DFT results

1. dried amorphous SiO2, with strained, exposed Si and 1.4 free OH per nm², surface Si atom (bonded to 3 O, and to O of the adsorbate; 1.2 Å below the adsorbate-free surface's top heavy atom) beside reacted Hf(OMe)4 (split into C3H9HfO3 (on O and Si) and CH3O (on Si)), coverage 0.69 per nm²: PBEsol ΔSCF on r²SCAN+rVV10 geometries (remark: its lab check passed, but had no case like this; one small patch, and a learned potential made the glass; the surface is metastable, as it has a lower form; other products may be lower) core-level Si 2p3/2 binding energy (from the vacuum level of the adsorbate-free surface, calibrated to one measured line) 107.65 eV, core-level Si 2p3/2 binding-energy shift (relative to the substrate's own line) -0.92 eV
2. unpassivated silicon (100) in the p(2×2) tilted-dimer structure, surface Si atom (bonded to H and 3 Si, and to B of the adsorbate; 0.5 Å below the adsorbate-free surface's top heavy atom) beside intact adsorbed BH3, coverage 0.85 per nm²: PBEsol ΔSCF on r²SCAN+rVV10 geometries (remark: its lab check passed, but had no case like this; partly dissociated, with a bond stretched by over 18%) core-level Si 2p3/2 binding energy (from the vacuum level of the adsorbate-free surface, calibrated to one measured line) 104.71 eV, core-level Si 2p3/2 binding-energy shift (relative to the substrate's own line) 0.37 eV